First-principles data

| Compound | Space group | Case | Functional | Remark | Result |
|---|---|---|---|---|---|
| SrUO4 | R-3m | electrons | r2SCAN+SOC | The electrons are so heavy that they may hop rather than move in bands, which the calculation assumes | S at carrier concentration 1e+18 cm⁻³ and T = 300 K -814 μV K⁻¹; S at carrier concentration 1e+19 cm⁻³ and T = 300 K -616 μV K⁻¹; S at carrier concentration 1e+20 cm⁻³ and T = 300 K -418 μV K⁻¹; S at carrier concentration 1e+21 cm⁻³ and T = 300 K -220 μV K⁻¹ |
| BaMoON2 | #20 | conduction-band electrons | HSE06+SOC | - | maximum PF/τ at 300 K 5.2 ×10¹⁰ W/(m K² s); maximum PF/τ at 600 K 13 ×10¹⁰ W/(m K² s); maximum PF/τ at 900 K 22 ×10¹⁰ W/(m K² s) |
| HfZr2Pt4Sb4 | #121 | free holes | HSE06+SOC | - | S at carrier concentration 1e+18 cm⁻³ and T = 600 K 638 μV K⁻¹; S at carrier concentration 1e+19 cm⁻³ and T = 600 K 441 μV K⁻¹; S at carrier concentration 1e+20 cm⁻³ and T = 600 K 253 μV K⁻¹; S at carrier concentration 1e+21 cm⁻³ and T = 600 K 100 μV K⁻¹ |
| RbYTe2 | P63/mmc | electrons | HSE06+SOC | - | S at carrier concentration 1e+18 cm⁻³ and T = 900 K -674 μV K⁻¹; S at carrier concentration 1e+19 cm⁻³ and T = 900 K -476 μV K⁻¹; S at carrier concentration 1e+20 cm⁻³ and T = 900 K -281 μV K⁻¹; S at carrier concentration 1e+21 cm⁻³ and T = 900 K -115 μV K⁻¹ |
| GaSbO4 | #65 | T = 300 K | DFT-r2SCAN | - | κL along a 37 W m⁻¹ K⁻¹; κL along b 19 W m⁻¹ K⁻¹; lattice thermal conductivity along the c axis 44 W m⁻¹ K⁻¹ |
| Zn(NH3)CO3 | #33 | - | r2SCAN and r2SCAN+rVV10 | signs depend on the cell's orientation | linear EO (Pockels) coefficient r42 -2.09 pm/V; linear EO (Pockels) coefficient r33 -1.88 pm/V; linear EO (Pockels) coefficient r23 -0.98 pm/V; linear EO (Pockels) coefficient r13 0.47 pm/V; linear EO (Pockels) coefficient r51 -0.03 pm/V |
| Sn2O3 | #12 | conduction-band electrons | r2SCAN+SOC | - | S at carrier concentration 1e+18 cm⁻³ and T = 300 K -424 μV K⁻¹; S at carrier concentration 1e+19 cm⁻³ and T = 300 K -232 μV K⁻¹; S at carrier concentration 1e+20 cm⁻³ and T = 300 K -79 μV K⁻¹; S at carrier concentration 1e+21 cm⁻³ and T = 300 K -39 μV K⁻¹ |
| Mg2OsH6 | Fm-3m | - | DFT-r2SCAN | - | energy above the hull (EAH) 0.0 meV/atom; crystal binding energy relative to isolated atoms 3.24 eV/atom; volumetric mass density 5.55 g/cc; spin-orbit-corrected formation energy per atom -0.397 eV/atom |
| BaS | #221 | free holes | HSE06+SOC | - | maximum PF/τ at 300 K 21 ×10¹⁰ W/(m K² s); maximum PF/τ at 600 K 64 ×10¹⁰ W/(m K² s); maximum PF/τ at 900 K 110 ×10¹⁰ W/(m K² s) |
| GeAsP | #4 | T = 600 K | r2SCAN+rVV10 | - | wavenumber below which modes carry 50% of the heat in a polycrystal with 100 nm grains 56 cm-1; wavenumber below which modes carry 90% of the heat in a polycrystal with 100 nm grains 120 cm-1 |
| Sr2MgSbAs | #36 | - | HSE06+SOC | - | Seebeck coefficient at zero doping and T = 900 K -292 μV K⁻¹ |
| Sr3Sn2O7 | #139 | - | DFT-r2SCAN | - | electronic part of the relative permittivity (εel) 3.72; lattice contribution to the permittivity ε_latt 21.6; refractive index n 1.93; Δn 0.010; below-gap reflectance 0.101; electronic polarisability 19.4 Å³ per formula unit |
| PdGaCrO6 | #102 | - | DFT-r2SCAN | - | pressure coefficient dω/dp of the highest optical phonon 5.6 cm-1/GPa; γi of the highest-frequency mode 1.72; lowest mode Grüneisen parameter γi, excluding modes below 50 cm-1 -4.7; volumetric elastic modulus 230 GPa |
| BaPb2IF5 | P4/nmm | - | DFT-r2SCAN | - | average vibrational frequency of the barium atoms 91 cm-1; average vibrational frequency of the lead atoms 82 cm-1; average vibrational frequency of the iodine atoms 60 cm-1; average vibrational frequency of the fluorine atoms 225 cm-1 |
| Ti5B6 | #65 | - | DFT-r2SCAN | - | αV/3 at 1000 K 8.3 10⁻⁶/K; αV/3 at 1300 K 8.5 10⁻⁶/K |
| Ag(C4H4N2)(NO2) | #15 | conduction-band electrons | HSE06+SOC | - | maximum PF/τ at 300 K 6.3 ×10¹⁰ W/(m K² s); maximum PF/τ at 600 K 15 ×10¹⁰ W/(m K² s); maximum PF/τ at 900 K 20 ×10¹⁰ W/(m K² s) |